Computed values

Q: What does DFT (PBEsol) give for the calcium magnesium titanium oxide CaMgTi$_{4}$O$_{8}$ (space group Amm2)?
A: The volume is 10.1 Å³/atom.

Q: What does HSE06+D3(BJ) give for MgGa2SnO6 (space group P-3m1)?
A: The calculated smallest direct gap is 2.044 eV.

Q: What does HSEsol give for RaMgPH (space group P3m1) ((0001) in-plane biaxial strain of -1%) (remark: without LO-TO splitting)?
A: The highest zone-center phonon is 1016 cm-1.

Task: estimate the evGW0@r2SCAN result for AlSiP (space group Cm).
Answer: calculated band gap 1.67 eV